PBEsol on r²SCAN geometries predicts that the recoil ejection of HfCl from the surface of rearranged form of bare monoclinic HfO2(001), then modified (added HCl: 5.7 per nm²) (kick along the outward normal to the group HfCl as a whole, which has 5 Hf-O and 1 Hf-Cl bonds to the surface and whose Hf lies 2.21 Å below the highest atom, 1.06 nm² cell at 0 K) (remark: not checked against measurements) has an energy to remove a neutral HfCl fragment to infinity without any relaxation of 20.04 eV.
RPBE on r²SCAN geometries gives the recoil ejection of Si from the surface of Si(100)-(2×1) in the aligned arrangement of OH and H, one of each per dimer, the OH all on the same side of the row (outward kick perpendicular to the surface on the Si atom (4 Si-Si surface bonds, 3.26 Å below the top atom), 1.18 nm² supercell at 0 K) (remark: the same calculation in r2SCAN missed its lab check on differences between elements' cohesive energies) a rigid dissociation energy for loss of neutral Si (no atoms relaxed) of 8.24 eV.